First-principles data

Crystal	Space group	System	Method	Result
tetragonal AlHfPt5	P4/mmm, no. 123	-	HSE06	electronic density of states near the Fermi level (within about 0.4 eV) 0.238 states/eV per atom
theta-Al2O3	-	(100) surface plane, film thickness 11.5 Å	HSE06@PBE	ionization potential 8.2 eV